## GaN₈Sc₇ [C2/m, #12], neutral vacancy on the scandium sublattice (site 4 of 4), 32-atom cell, from the pure elements
r2SCAN+rVV10 results
remark: doubtful: it includes the strain energy of another functional's geometry
formation enthalpy: 10.07 eV

## orthorhombic BaO₃Pb, neutral interstitial xenon atom, 30-atom cell, from the pure elements
DFT-r2SCAN results
formation enthalpy: 8.20 eV

## Te₈Ti₃Zr, neutral vacancy on the titanium sublattice in a sheet, 36-atom cell, from the pure elements
DFT-r2SCAN results
remark: doubtful
formation enthalpy: 4.34 eV

## Nb2Te3 [P21/m], neutral Nb vacancy (8-fold site), 30-atom cell, Te-rich
PET-MAD-S 1.6 (machine-learned potential) results
formation enthalpy: -0.48 eV

## AgAl₇La₂ [P4̄m2, #115], neutral lanthanum on the aluminum site (site 2 of 5), 40-atom cell, from the pure elements
DFT-HSE06 results
remark: doubtful: it includes the strain energy of another functional's geometry
formation enthalpy: 2.32 eV

## Rh₂Ta₃V₃ [R32, #155], neutral vacancy on the rhodium sublattice, 32-atom cell, from the pure elements
N12 results
remark: doubtful: it includes the strain energy of another functional's geometry
formation enthalpy: 4.85 eV

## AgHfPt₆ [P4/mmm, #123], neutral platinum on the silver site, 32-atom cell, from the pure elements
r2SCAN+SOC results
remark: doubtful: it includes the strain energy of another functional's geometry
formation enthalpy: 0.00 eV

## MnCO3 [P2/c], neutral C vacancy, 40-atom cell, from the pure elements
r2SCAN+rVV10 results
remark: not the ground state
formation enthalpy: 5.25 eV

## AlC₂MoNb₂ [P3m1, #156], neutral vacancy on the molybdenum sublattice (3-fold site), 48-atom cell, from the pure elements
PET-MAD-S 1.6 (machine-learned potential) results
formation enthalpy: 1.56 eV

## MoTa₇ [P1̄, #2], neutral molybdenum on the tantalum site (next to 8 Ta), 32-atom cell, Ta-rich
DFT-r2SCAN results
formation enthalpy: -0.13 eV

## alpha-OsP₄, neutral vacancy on the phosphorus sublattice (next to 2 Os and 2 P), 30-atom cell, P-rich
r2SCAN+rVV10 results
formation enthalpy: 3.66 eV

## Mo₃TiV₄ [P4/mmm, #123], neutral titanium on the vanadium site, 32-atom cell, from the pure elements
rMS-RPBEl results
remark: doubtful: it includes the strain energy of another functional's geometry
formation enthalpy: 0.24 eV